First-principles data

We ran r2SCAN meta-GGA on VMo5Ge2 (P-4m2) (on the lattice of TiMo5Ge2) and found that its mean distance to the nearest neighbour is 2.529 Å and its mean distance from the V site to its 14 nearest neighbours is 2.867 Å.

When BeAg2GeS4 (I-42m) (on the lattice of BeAg2SnS4) is calculated with HSE06 hybrid DFT, the mean distance to the nearest neighbour is 2.312 Å and the mean distance from the Ge site to its 4 nearest neighbours is 2.272 Å.

When InGa2TeSe2 (P3m1) (+3.6% biaxial strain in the (0001) plane, other dimensions held) is calculated with r2SCAN+D3(BJ), the mean distance to the nearest neighbour is 2.596 Å, the shortest distance from Te to its first shell of neighbours is 2.672 Å and the longest distance from Te to its first shell of neighbours is 2.677 Å.

When TiPtAl2 (P4/mmm) (on the lattice of TiCuAl2) is calculated with r2SCAN meta-GGA, the mean distance to the nearest neighbour is 2.715 Å and the mean distance from the Pt site to its 12 nearest neighbours is 2.735 Å.